Simulation summary

r2SCAN meta-GGA predicts that monoclinic RuCsP2O7 (C2, no. 5) has a m_h* along b of 5.9 m₀ and a m_h at 3° to [100] of 7.4 m₀.

r2SCAN+rVV10 gives rhombohedral Ca2TlNaBr6 (R3, no. 146) an in-plane (ab) hole effective mass of 3.3 m₀ and a hole effective mass along the c axis of 5.0 m₀.

r2SCAN meta-GGA gives K3TcH8 (I-42m) an in-plane (ab) hole effective mass of 10 m₀ and a hole effective mass along the c axis of 45 m₀.

r2SCAN+U gives orthorhombic CoAsO4 (Imma, no. 74) an effective mass of holes in the a direction of 2.2 m₀, a m_h* along b of 8.9 m₀ and a hole effective mass along the c axis of 12 m₀.

r2SCAN meta-GGA gives rhombohedral BiYCa2O6 (R-3, no. 148) an in-plane (ab) hole effective mass of 2.2 m₀ and a hole effective mass along the c axis of 3.5 m₀.

r2SCAN meta-GGA predicts that trigonal InScTeO6 (P312, no. 149) has an in-plane (ab) hole effective mass of 14 m₀ and a hole effective mass along the c axis of 2.1 m₀.

r2SCAN meta-GGA gives orthorhombic Zn2VO5H (Pnma, no. 62) a m_h* along b of 1.2 m₀, a hole effective mass along the c axis of 3.4 m₀ and an effective mass of holes in the a direction of 21 m₀.

r2SCAN+rVV10 predicts that monoclinic SbP3Se9 (Cc, no. 9) has a m* of holes at 10° from the c-axis of 1.7 m₀, a m_h* along b of 2.4 m₀ and a hole eff. mass (10° from bc-plane normal) of 3.2 m₀.